We ran r²SCAN+rVV10 on hexaboron monoxide [R-3m] and found that its elastic shear modulus is 219 GPa and its Young modulus is 503 GPa. Measurements on it find a shear modulus of 204 GPa and a Young's modulus of 459 GPa (ceramic, 298 K, with <1% B2O3, extrapolated to zero porosity).